DFT results

K2LaTlI6 (R3, rhombohedral), constrained to the K2YTlI6 lattice by DFT-HSE06 => calculated smallest direct gap 3.977 eV
Mo2PdTe3Se3 (R3, rhombohedral) by r²SCAN+rVV10 => density of states within about 0.2 eV of the Fermi level 0.468 states/eV per atom, spin polarisation near the Fermi level 76.84 %, largest spin moment on one atom 1.769 μB
Sn2GeSi (Pmm2, orthorhombic), +1.5% equibiaxial strain in (001) by WC => density of states within about 0.2 eV of the Fermi level 0.078 states/eV per atom
ScSnTe (P4/nmm), at 1 GPa by r²SCAN+SOC => density of states within about 0.2 eV of the Fermi level 0.461 states/eV per atom